Compound  Space group  System  Method  Remark  Result
MgZnSnGeO6  R3  at a pressure of 2 GPa  RPBE  -  hole conductivity effective mass (directional harmonic mean) 2.381 m_0
PbMgSeTe  P3m1  -  RPBE  -  hole conductivity effective mass (directional harmonic mean) 0.540 m_0
ordered Ge0.25Si0.75O2  P2/m  biaxially strained by +3% in the (001) plane  PBEsol  -  hole conductivity effective mass (directional harmonic mean) 1.323 m_0; E_strained − E_unstrained 23.15 meV atom⁻¹; average of the two in-plane principal stresses (tension taken as positive) 15.11 GPa
Rb2SBr3I3  R3m  strained +4.5% in shear between [0001] and [1-100]  LDA  doubtful  hole conductivity effective mass (directional harmonic mean) 0.732 m_0
rocksalt AgCl  Fm-3m  biaxially strained by +0.5% in the (001) plane  LDA  -  hole conductivity effective mass (directional harmonic mean) 0.592 m_0; E_strained − E_unstrained 0.227 meV atom⁻¹; average of the two in-plane principal stresses (tension taken as positive) 0.416 GPa
2H delafossite AgInO2  -  biaxially strained by -1% in the (0001) plane  r2SCAN  doubtful  hole conductivity effective mass (directional harmonic mean) 1.696 m_0
ScSbO4  Cmmm  -  mBJ  doubtful: the differences between the cells may be largely numerical noise or rounding  hole conductivity effective mass (directional harmonic mean) 2.222 m_0
Sn3GeSi2N8  Pm  at a pressure of 2 GPa  LDA  doubtful  hole conductivity effective mass (directional harmonic mean) 1.604 m_0
BaSrHf2O6  Fm-3m  -  r2SCAN  -  hole conductivity effective mass (directional harmonic mean) 1.253 m_0
K2SeBr6  Fm-3m  -2% uniaxial strain along [111]  PBE+D3  doubtful  hole conductivity effective mass (directional harmonic mean) 1.035 m_0
cubic perovskite LaAlO3  -  biaxially strained by +1.6% in the (001) plane  PBEsol  doubtful  hole conductivity effective mass (directional harmonic mean) 0.893 m_0
monoclinic ZrO2  P2_1/c  -  PBEsol  doubtful  hole conductivity effective mass (directional harmonic mean) 2.705 m_0
PbCdS2  P3m1  -  GLLB-SC  -  hole conductivity effective mass (directional harmonic mean) 0.852 m_0
TiSiO4  P2_1  cell parameters taken from SiGeO4  rSCAN  doubtful  hole conductivity effective mass (directional harmonic mean) 2.876 m_0
CdPbO2  -  two-dimensional crystal, both in-plane lattice constants changed by +2%  PBE  -  hole conductivity effective mass (directional harmonic mean) 0.552 m_0
GaScO3  R3m  -  RPBE  -  hole conductivity effective mass (directional harmonic mean) 0.634 m_0